ordered Zn0.5Cd0.5S0.75Se0.25 (Pmm2, orthorhombic); MACE-MPA-0 (machine-learned potential) (remark: without LO-TO splitting); highest optical phonon frequency at Γ 281 cm⁻¹
TlCrO2Cl2 (Pmm2, orthorhombic), FM; PBE0; magnetic moment per atom 0.50 Bohr magnetons per atom
SrBa2YTe4 (P2/m); DFT (PBEsol); N(E) within ~0.2 eV of EF 0.298 states/eV per atom; Hill-averaged shear modulus GH 22.60 GPa; E_Hill 57.22 GPa; Poisson's ratio from the Hill-averaged bulk and shear moduli 0.266; vL (polycrystal) 3.571 km s⁻¹; vt (polycrystal) 2.017 km s⁻¹
Mg2CoSn (P63/mmc); PBEsol+DMFT; highest long-lived on-site d-electron moment in the paramagnetic (PM) phase 0.204 Bohr magnetons; maximum instantaneous local moment of a d shell 1.322 Bohr magnetons; QP mass enhancement 1.374
La2Sn2O7 pyrochlore, under uniaxial strain of +3% in the [110] direction; DFT (PBEsol); average volume per atom 14.1 Å3/atom
intermetallic Sc2FeCo3 (R-3m, rhombohedral); DFT (LDA) (remark: doubtful); average volume per atom 12.5 Å3/atom
La2CAt2 (P-3m1, trigonal); HSE06+D3(BJ); computed bandgap 0.95 eV
tungsten boride W2B3 (Imm2, orthorhombic), biaxial ε∥ = -0.5%, (100) plane; DFT (r2SCAN); average volume per atom 9.7 Å3/atom
ordered Bi2S0.5Se0.5Te2 (Cm, monoclinic); HSE06+D3(BJ); computed lowest direct bandgap 1.115 eV; orientationally averaged effective hole mass (harmonic average) 0.275 m0
intermetallic Au3Ni4In2 (C2/m, monoclinic); AM05; N(E) within ~0.2 eV of EF 0.519 states/eV per atom
ordered LuSe0.8S0.2 (I4/mmm, tetragonal), biaxial ε∥ = -2%, (001) plane; DFT (r2SCAN); N(E) within ~0.2 eV of EF 0.309 states/eV per atom; average of the two in-plane principal stresses (tension taken as positive) -4.479 GPa
KHSe (Cc); DFT (PBEsol); median optical transition energy 7.027 eV
Cs2SnGeI6 (R3m); DFT (PBEsol); average volume per atom 42.9 Å3/atom
NOBr (Pnma, orthorhombic); rVV10; average volume per atom 19.9 Å3/atom
anti-CdI2-type Ti2O; DFT (PBEsol); average volume per atom 11.9 Å3/atom
ordered IrIn0.2Al0.8 (P4/mmm, tetragonal); DFT (PBEsol); min. optical phonon freq. at Γ (imag. as negative) 49.26 cm⁻¹